The (101) surface of rutile MnF2 (P42/mnm) was studied in r²SCAN+U, where its E_surf equals 0.62 J m⁻².
Within r2SCAN meta-GGA, GaAlSe3 (Cc) is found to have a compression modulus of 35 GPa.
Within r2SCAN meta-GGA, Ga6La4O15 (Ima2) is found to have an E_form of -2.78 eV atom⁻¹.
marcasite FeTe2 (Pnnm) was studied in r2SCAN meta-GGA, where its theoretical density equals 8.13 g/cm³, its energy relative to competing phases equals 25 meV per atom and its E_coh per atom equals 3.13 eV atom⁻¹. When it is measured, the density is 8.094 g/cm³ (frohbergite, X-ray) and the cohesive energy is 3.02 eV per atom (atomization enthalpy at 298 K, from formation enthalpy).
InAsTe3 (P21/m) was studied in Boltzmann equation in r²SCAN+rVV10, where its relative coherence contribution to the lattice thermal conductivity at room temperature (BTE, r2SCAN) equals 17.62 % and its average relative linewidth ⟨Γ/ω⟩ at room temperature from the r2SCAN phonon Boltzmann equation equals 4.99 %.
Within r2SCAN meta-GGA, the (001) face of Zr2HfN4 (Pnma) is found to have an E_surf of 1.40 J m⁻².
Within r2SCAN meta-GGA, FeMn3 (Immm) is found to have an average interband ε2 from 800 to 2500 nm of 43.9, an average C_abs/V of a small sphere in water (λ = 700–1350 nm) of 3.2 μm² per μm³ and an average C_abs/V of a small sphere in water (λ = 400–700 nm) of 11.7 μm² per μm³.
ZnIn2Se4 (I-4) was studied in r2SCAN meta-GGA, where its electron-phonon coupling strength calculated with r2SCAN at a hole concentration of 0.05 per atom equals 0.208, its logarithmic average phonon frequency ω_log at 0.05 holes per atom in r2SCAN equals 8.5 meV, its Tc (anisotropic, r2SCAN, 0.05 holes/atom) equals 0.0 K and its superconducting Tc at 0.05 holes/atom (r2SCAN) equals 0.0 K.
Within DD-r²SCANH with spin-orbit coupling, LiLaC2N4 (P21/m) is found to have a calculated energy band gap of 5.20 eV.
Within r²SCAN+rVV10, the (010) face of SnLi2S3 (Cc) is found to have an E_surf of 0.54 J m⁻².
rhombohedral Al4C3 (R-3m) was studied in r²SCAN+rVV10, where its maximum directional lattice thermal conductivity at room temperature from the Boltzmann transport equation with r2SCAN equals 29.50 W m⁻¹ K⁻¹.
Within r2SCAN meta-GGA, Fe8Pt (I4/mmm) is found to have a site magnetic moment (max.) of 2.91 Bohr magnetons, a magnetisation μ0M of 2.37 T, an unsigned degree of spin polarisation at EF of 42 % and an energy of the lowest non-ferromagnetic order relative to the ferromagnetic state of 195 meV per magnetic atom.
Within Meep, on r²SCAN, Rh4Hf3Si4 (Immm) is found to have a contrast for dense lines and spaces on the mask of 97.5 % and a mask-induced best-focus difference between two pitches of 5.8 nm.
Nd3Ga5SiO14 (P3) was studied in r²SCAN, of the electrons alone, at long wavelengths, where its birefringence equals 0.016 and its optical index n equals 1.925.
The (110) face of cubic TaYBa2O6 was studied in r2SCAN meta-GGA, where its E_surf equals 1.46 J m⁻².
The (10-11) face of Nb2ScB6 (P6/mmm) was studied in r2SCAN meta-GGA, where its work function φ equals 3.76 eV.
Within r2SCAN meta-GGA, AlDyO3 (Pnma) is found to have an average volume per atom of 10.1 A^3/atom.
Within r2SCAN meta-GGA, La3SiN (Pnma) is found to have a hyperbolic window width ΔE of 0.00 eV, a chroma √(a*² + b*²) of 5, a perceptual lightness L* of 73, an a* of 0.00, a b* value of 5 and a minimum ħω_p over polarizations of 1.98 eV.
SnCdGeAsP (P1) was studied in r2SCAN meta-GGA, where its compression modulus equals 58 GPa.
Within HSE06, without spin-orbit coupling, monoclinic ScOF (P21/c) (wavelength: 160, thickness: 2000, diameter: 50, bias: 3, gap: HSE06, bands: semilocal) is found to have a calculated bandgap of the photodiode absorber of 6.45 eV.
The (100) face of Ti5Ni3Li4O16 (P2/m) was studied in r²SCAN+U, where its E_surf equals 1.21 J m⁻².
MgGaTiP3O12 (R3c) was studied in r²SCAN+U, where its compression modulus equals 144 GPa.
Within r2SCAN meta-GGA, ZnYGe (P63/mmc) is found to have a net transport spin polarization along the majority-spin direction of 0.00 %, a lowest Drude plasma frequency in any crystal direction of 1.81 eV, a maximum directional plasma frequency ωp,max of 2.95 eV, a ρ0λ of 41.0 10⁻¹⁶ Ω m², a ρλ figure of merit along the optimum axis of 33.0 10⁻¹⁶ Ω m² and a ρλ along the worst axis of 79.5 10⁻¹⁶ Ω m².
Zn2MgSe3 (Imm2) (temperature: 300, mass of: Se, mass: 45.9) was studied in Boltzmann equation in r²SCAN+rVV10, with Se's mass set to 45.9, where its orientation-averaged phonon thermal conductivity at room temperature from the Boltzmann transport equation using r²SCAN and a modified mass for one element equals 12.68 W m⁻¹ K⁻¹, its largest eigenvalue of κ_lat (r2SCAN, phonon BTE, T = 300 K, one element's mass altered) equals 14.20 W m⁻¹ K⁻¹, its r2SCAN BTE phonon thermal conductivity κph in the direction of poorest heat conduction at room temperature, with one element assigned a different mass equals 11.82 W m⁻¹ K⁻¹, its κL,max/κL,min at room temperature (r²SCAN, BTE, mass of one element modified) equals 1.20, its mean phonon thermal conductivity of the isotopically pure crystal at room temperature from the Boltzmann transport equation in r2SCAN, with the mass of one element altered equals 13.08 W m⁻¹ K⁻¹ and its average phonon linewidth-to-frequency ratio at room temperature from the r2SCAN Boltzmann transport equation with the mass of one element modified equals 1.38 %.